Computed values

crystal & space group & method & heat of formation [eV/atom] \\
\hline
monoclinic CsBePuSe3 & P2_1/m, no. 11 & r2SCAN+rVV10 & -1.5 \\